Simulation summary

When HfZrNbN<sub>3</sub> (space group Imm2, orthorhombic) (-1% strain applied along the [100] axis) is calculated with DFT-LDA, the electronic DOS in a window of about ±0.2 eV centered on the Fermi energy is 0.324 states/eV per atom.